We ran DFT-r2SCAN on the (21-31) surface of HfZr2 in P6/mmm and found that its surface energy is 2.09 J/m2.
We ran DFT-r2SCAN on the B₂Ir₃Y (20-1) surface in C2/m and found that its surface energy is 1.75 J/m2.
When the (100) surface of Ba2NiP in Amm2 (no spin) is calculated with DFT-r2SCAN, the surface energy is 0.43 J/m2.
When the (0001) surface of BaInGeH in R-3m is calculated with r²SCAN+rVV10, the surface energy is 0.41 J/m2.
When the N₅RbZr₄ (0001) surface in P6₃mc is calculated with r²SCAN+rVV10, the surface energy is 0.50 J/m2.
When the (111) surface of La2C2Te in P21/c is calculated with r²SCAN+rVV10, the surface energy is 0.60 J/m2.
When the BaPtTl (111) surface in P4/nmm is calculated with DFT-r2SCAN, the surface energy is 0.47 J/m2.
When the (211) surface of Re3Ge3As4 in Im-3m is calculated with DFT-r2SCAN, the surface energy is 1.27 J/m2.
We ran DFT-r2SCAN on the (112) surface of SrCu2Si2 in I4/mmm and found that its surface energy is 1.04 J/m2.
When the (20-1) surface plane of TiP₂ (titanium diphosphide) in C2/m is calculated with DFT-r2SCAN, the surface energy is 0.20 J/m2.
We ran r²SCAN+rVV10 on the InPd₄Sb₃ (001) surface in Imm2 and found that its surface energy is 1.08 J/m2.
We ran r²SCAN+rVV10 on the F₅H₄K (100) surface in P4/nbm and found that its surface energy is 0.23 J/m2.
We ran DFT-r2SCAN on the Ce₃N₄Th (100) surface in Pm-3m and found that its surface energy is 0.99 J/m2.
When the Fe₅S₁₂ (100) surface in C2/m (alternate slab termination, spin-restricted) is calculated with r²SCAN+rVV10, the surface energy is 0.83 J/m2.
When the tetragonal pentamolybdenum trisilicide (100) surface is calculated with r²SCAN+rVV10, the surface energy is 2.87 J/m2.
We ran DFT-r2SCAN on the (10-12) surface of Si3BC3P in P3m1 (remark: may be polar) and found that its surface energy is 2.94 J/m2.
When the As₄CsNaPd₄ (100) surface in Amm2 is calculated with DFT-r2SCAN, the surface energy is 0.30 J/m2.
When the antiperovskite Ca₃OSn (100) surface is calculated with DFT-r2SCAN (remark: may be polar), the surface energy is 1.08 J/m2.
When the Hf₈N₉ (0001) surface in R-3m is calculated with DFT-r2SCAN, the surface energy is 0.25 J/m2.
We ran DFT-r2SCAN on the Sn₃Y₄ (110) surface in I-43d and found that its surface energy is 1.29 J/m2.
When the IrPtSi (111) surface in Pnma is calculated with DFT-r2SCAN, the surface energy is 1.85 J/m2.
We ran r²SCAN+rVV10 on the CaH₃Ni (110) surface in Pm-3m (non-spin-polarized) and found that its surface energy is 1.12 J/m2.
When the Ca₃Si₄ (001) surface in P-4m2 is calculated with DFT-r2SCAN, the surface energy is 0.54 J/m2.
When the IrY (111) surface in Cmcm is calculated with r²SCAN+rVV10, the surface energy is 1.54 J/m2.